formula; symmetry; theory; formation energy [eV per atom]
copper zirconium fluoride Cu2ZrF8; #97; HSE06 hybrid DFT; -2.77
NbAuAl intermetallic; #107; PET-MAD-S 1.6 (machine-learned potential); -0.32